A slab model of the (11-20) surface of niobium diboride (NbB2) (thickness: approx. 9 Å) was studied in optB86b-vdW, where its density of states within about 0.2 eV of the Fermi level equals 0.315 states/eV per atom.
WMo4 in I4/m was studied in LDA, where its density of states within about 0.2 eV of the Fermi level equals 0.570 states/eV per atom.
A slab model of the (110) surface of HfNiSi (~10 Å thick, indexed on the ordered crystal's axes, outermost Hf replaced by Pd) was studied in PBEsol, where its density of states within about 0.2 eV of the Fermi level equals 0.719 states/eV per atom.
Within r²SCAN, the (100) face of beta-strontium disilicide in I4_1/amd (6.6 Å slab) (remark: doubtful) is found to have a density of states within about 0.2 eV of the Fermi level of 0.419 states/eV per atom.
A slab model of the (110) surface of InLiO (~9 Å thick, indexed on the ordered crystal's axes) was studied in PBE, where its density of states within about 0.2 eV of the Fermi level equals 0.163 states/eV per atom.
Within r²SCAN, the (11-20) surface of SbTiO3 in R3m (8.5 Å film) (remark: doubtful) is found to have a density of states within about 0.2 eV of the Fermi level of 0.276 states/eV per atom and a spin polarisation near the Fermi level of 82.83 %.
D019 Mg3Cd was studied in revPBE+D3(BJ), where its density of states within about 0.2 eV of the Fermi level equals 0.270 states/eV per atom.
Within PBE, the (100) face of SrAgCoAs2 in P4/nmm (4.4 Å slab) is found to have a density of states within about 0.2 eV of the Fermi level of 0.724 states/eV per atom.
HfRh3 in Pm-3m was studied in PBEsol, where its density of states within about 0.2 eV of the Fermi level equals 0.893 states/eV per atom and its mean Fermi velocity equals 4.281 10⁵ m/s.
Within LDA, Ta3B2 in P4/mbm is found to have a density of states within about 0.2 eV of the Fermi level of 0.275 states/eV per atom.
Within LDA, PbO-type iron telluride is found to have a density of states within about 0.2 eV of the Fermi level of 0.784 states/eV per atom, a mean Fermi velocity of 2.983 10⁵ m/s, a spin polarisation near the Fermi level of 1.05 % and a largest spin moment on one atom of 2.064 μB. Experimentally, FeTe (P4/nmm) has an ordered moment of 2 μB (for Fe, approximate, slightly off-stoichiometric).
Within PBE, AuCu2Sn in Ama2 is found to have a density of states within about 0.2 eV of the Fermi level of 0.283 states/eV per atom.
The (110) surface of TaWMo2 in Fm-3m (4.5 Å film) was studied in PBEsol (remark: doubtful), where its density of states within about 0.2 eV of the Fermi level equals 0.908 states/eV per atom.
A slab model of the (001) surface of AgCu (thickness ≈ 9 Å, In substituted for the outermost Ag) was studied in PBEsol, where its density of states within about 0.2 eV of the Fermi level equals 0.339 states/eV per atom.
Within WC, the (001) surface of tetragonal WSi2 in I4/mmm (3.9 Å film) is found to have a density of states within about 0.2 eV of the Fermi level of 1.105 states/eV per atom.
Within vdW-DF-C09, a sheet of GeBi2SeTe3 in R3m (2 layers) (remark: doubtful: the k-mesh, or the interpolation on it, may be too coarse) is found to have a density of states within about 0.2 eV of the Fermi level of 0.271 states/eV per atom.